Calculated properties

HSE06 predicts that interstitial H paired with interstitial Fe in c-silicon (charge +1, spin 1, about Cs symmetry, nucleus: H with 2 Si at 1.64 to 1.72 Å, part of the defect, 3.09 Å from the atom with the most spin) has a ¹H A-tensor principal component of least magnitude of -78.5 MHz, an intermediate-magnitude principal value of the ¹H hyperfine tensor of -87.2 MHz and a strongest principal component of the ¹H hyperfine interaction of -88.3 MHz.
ωB97M-V/SMD//B3LYP-D4 predicts that the cleavage of the Si–Si bond in the Si cluster model Si(SiH$_3$)F$_2$-SiH$_3$ by aqueous H$_2$F$_3$⁻ (extra explicit waters: 3, etchant: 1 M, mechanism: associative) (remark: this method missed its lab check; rough, as its top isn't a saddle) has a gas-phase electronic energy term in the Gibbs free energy barrier ΔG‡ at 25 °C of 87.7 kJ mol⁻¹, a ΔΔG‡_solv (continuum model, 25 °C) of -15.1 kJ mol⁻¹, a ZPE correction to the activation free energy at 25 °C of -7.1 kJ mol⁻¹, a thermal contribution to the activation enthalpy (excluding zero-point energy) at 25 °C of 0.6 kJ mol⁻¹ and a −TΔS contribution to ΔG‡ at 25 °C of -0.5 kJ mol⁻¹.